Calculated properties

With DFT (PBEsol), we obtain for WMn3Al4Si4 (space group P4/nmm) a fully quasi-harmonic average linear thermal expansivity at 300 K using the PBEsol functional of 8.6 ppm/°C and a fraction of the positive contribution to thermal expansion canceled by modes with negative Grüneisen parameters at 300 K (PBEsol) of 0.00 %.
In experiments on CrB2 (P6/mmm), the linear thermal expansion coefficient is 11 10⁻⁶/K (273 to 1473 K). Calculations on CrB2 (space group R-3m) with DFT (PBEsol) yield a fully quasi-harmonic average linear thermal expansivity at 300 K using the PBEsol functional of 5.1 ppm/°C and a fraction of the positive contribution to thermal expansion canceled by modes with negative Grüneisen parameters at 300 K (PBEsol) of 0.00 %.